Calculated properties

[r2SCAN meta-GGA] Gd2CrO6 [I-42m]: calculated VBM–CBM gap = 2.60 eV